| Formula | Space group | System | Method | Remark | Result | experiment |
|---|---|---|---|---|---|---|
| CsMnAs2Te7 | C2 | - | PBE | - | average of the 6 shortest interatomic distances from the Mn site 2.674 angstrom | - |
| Ge9Si | R3m | - | PET-OMAD-S (machine-learned potential) | - | average volume per atom 22.5 Å3/atom | - |
| TiNb₄C₂N₃ | R-3m, rhombohedral | pressurized to 5 GPa | PBE | - | average volume per atom 10.6 Å3/atom | - |
| LaYTi2O6 | P4/mmm | - | TPSS | doubtful: it includes the strain energy of another functional's geometry | E_form -3.18 eV/atom | - |
| NaBiTi₂O₆ | C2/m, monoclinic | - | PBEsol | - | length of lattice vector a 10.80 angstrom; unit cell dimension b 5.399 angstrom; length of lattice vector c 5.628 angstrom; density ρ 4.621 g/cm^3; average nearest-neighbor distance ⟨dNN⟩ 1.936 angstrom; conventional-cell β 111.9 degrees | Na0.5Bi0.5TiO3 (alloy, rhombohedral perovskite, R3c): density 6.01 g/cm³ (ceramic, X-ray density, powder XRD Rietveld) |
| CoRuNi2Ge4 | Pm | +1.2% uniaxial strain along [010] | PBEsol | - | average volume per atom 13.4 Å3/atom | - |
| WHfSe₂Te₂ | P-6m2, hexagonal | lattice fixed to that of WMoSe₂Te₂ | LDA | - | density of electronic states g(E) within roughly 0.2 eV on either side of the Fermi level 0.678 states/eV per atom | - |
| GaAlO₃ | Cm, monoclinic | - | PBEsol | - | average volume per atom 10.0 Å3/atom | - |
| Zr4CoHg | I422 | - | rev-vdW-DF2 | - | density of electronic states g(E) within roughly 0.2 eV on either side of the Fermi level 1.290 states/eV per atom | - |
| cubic SnTe | - | - | r²SCAN0 | - | calculated direct band gap 0.922 eV | band gap 0.18 eV (NaCl type, at L) |
| Cu₂Sb | P4/nmm, tetragonal | (001) plane strained biaxially by +1.5% | WC | - | density of electronic states g(E) within roughly 0.2 eV on either side of the Fermi level 0.322 states/eV per atom | - |
| InGaTe2 | - | sheet | HSE06 | - | calculated direct band gap 2.176 eV | - |
| KNaH₂S₂ | Pm, monoclinic | (001) plane strained biaxially by -0.5% | PBE | - | static dielectric constant κ 13.2 | - |
| Sc₂InAlN₄ | P2/m, monoclinic | - | LDA | - | average volume per atom 10.6 Å3/atom | - |
| Ga₃NPAs | P3m1, trigonal | - | MACE-MPA-0 (machine-learned potential) | - | lowest optical phonon frequency at Γ (imaginary shown as negative) 61.99 cm^-1 | - |
| HfNbIr₂O₈ | C2/m, monoclinic | -1% axial strain in the [001] direction | SevenNet-0 (machine-learned potential) | - | average volume per atom 11.8 Å3/atom | - |